First-principles data

| Crystal | Symmetry | Theory | Result |
|---|---|---|---|
| monoclinic CeGe2O6 | C2/c | r²SCAN | nearest neighbours (Ge–O) 1.74 Å; nearest neighbours (Ce–O) 2.12 Å |
| NiH3IO6·6H2O | Pc | r²SCAN+rVV10 | field gradient Vzz (Ni) 1.69 ×10²¹ V/m²; field gradient's asymmetry (Ni) 0.93; quadrupole coupling size (Ni) 6.61 MHz; highest NQR line (Ni) 3.75 MHz; field gradient Vzz (I) 17.0 ×10²¹ V/m²; field gradient's asymmetry (I) 0.71 |